{"formula": "hydroxylated m-HfO2(-111) (2.3 terminal OH/nm², 2.3 bridging OH/nm²)", "case": "reaction O-H* + HfCl4 → O-HfCl3* + HCl at a full inhibitor layer of (dimethylamino)trimethylsilane (bound by SiMe3(NMe2) + H* → SiC3H9* + C2H7N; 3.1 per nm²), less one molecule per cell,, 1.31 nm² cell", "xc": "r²SCAN+rVV10", "remark": "not checked against measurements; the reference layer relaxed to a lower form", "ΔE_r for non-interacting reactants going to non-interacting products [eV]": -1.52}
{"formula": "α-cristobalite SiO2(101) surface with a single-silanol density of 4.9 nm⁻²", "case": "MoCl5 adsorbed on a full inhibitor layer of (dimethylamino)trimethylsilane (bound by SiMe3(NMe2) + H* → SiC3H9* + C2H7N; 2.5 per nm²), less one molecule per cell,, 1.63 nm² cell", "xc": "transition-state theory on optB88-vdW//r²SCAN+rVV10", "remark": "not checked against measurements; with estimated vibrations", "Arrhenius activation energy of molecular desorption at 400 °C [eV]": 0.83, "log10 k_des (k_des in s⁻¹) for desorption of the intact molecule at 250 °C": 8.5, "log10 k_des (k_des in s⁻¹) for desorption of the intact molecule at 400 °C": 10.3, "log10 k_des (k_des in s⁻¹) for desorption of the intact molecule at 550 °C": 11.4}